Simulation summary

Crystal & Space group & Theory & ΔH$_f$ [eV atom⁻¹] \\
\hline
NbO(SeO$_3$)F & P2$_1$/c, no. 14 & r²SCAN+rVV10 & -2.00 \\
MnCr$_2$VTe$_6$ & I4$_1$/amd, no. 141 & DFT (r2SCAN) & -0.47 \\
Ti$_3$Fe$_2$N$_2$ & I4/mmm, no. 139 & DFT (r2SCAN) & -1.08 \\
YAl$_3$N$_4$ & Cmc2$_1$, no. 36 & DFT (r2SCAN) & -1.59 \\
Ca$_3$IrO$_5$ & Amm2, no. 38 & DFT (r2SCAN) & -2.42 \\
Ag$_{26}$W$_7$O$_{34}$ & P2, no. 3 & hybrid DFT (HSE06) & -0.92 \\
GaSi$_2$ & C2/c, no. 15 & DFT (r2SCAN) & 0.04 \\
Ni2Pd3 & P4132 & DFT (r2SCAN) & 0.04 \\
TiVSb & P$\bar{3}$m1, no. 164 & DFT (r2SCAN) & -0.33 \\
PdHf$_2$O$_6$ & C2/c, no. 15 & DFT (r2SCAN) & -2.57 \\
Cs$_7$(CN)Cl$_6$ & P1, no. 1 & DFT (r2SCAN) & -1.87 \\
ScNiZn$_3$Bi$_4$ & P2$_1$/m, no. 11 & r²SCAN+rVV10 & -0.19 \\
Fe8Ti3O18 & C2/m & r²SCAN+U & -2.12 \\
Zn$_3$InSi & P4/mmm, no. 123 & DFT (r2SCAN) & 0.15 \\
BaSnMoO$_6$ & P2$_1$/m, no. 11 & DFT (r2SCAN) & -2.30 \\
ScGaHfO$_5$ & P$\bar{1}$, no. 2 & DFT (r2SCAN) & -3.25 \\
NiGe$_4$ & R$\bar{3}$m, no. 166 & DFT (r2SCAN) & -0.05 \\
Pd$_3$Si$_2$S$_6$ & R$\bar{3}$m, no. 166 & rev-vdW-DF2 & -0.41 \\
NaAcAlNbO$_6$ & R3, no. 146 & DFT (r2SCAN) & -3.15 \\
TiIrP & P6$_3$mc, no. 186 & DFT (r2SCAN) & -0.92 \\
Cu$_2$FeF$_6$ & P2$_1$/c, no. 14 & r²SCAN+U & -2.07 \\
HfZnSi$_2$ & Pmma, no. 51 & DFT (r2SCAN) & -0.38 \\
BaCeCl$_5$ & C2/c, no. 15 & r²SCAN+U & -2.81 \\
W4CrCo6Si & R-3m & DFT-PBEsol & -0.23 \\